compound & system & functional & remark & Hirshfeld charge Q_Hirsh (reacting N, TS) [e] \\
\hline
hydroxylated α-cristobalite SiO₂(101) (single silanols, 4.9 OH/nm²) & reaction O-SiCl3* + H2O + pyridine → O-SiCl2(OH)* + pyridine·HCl (co-reactant's ligand exchange; following O-H* + SiCl4 → O-SiCl3* + HCl; the grafted Si is bonded to one O of the surface), 1.63 nm² cell & r2SCAN+rVV10 & the saddle covers only a later part of the step & 0.00 \\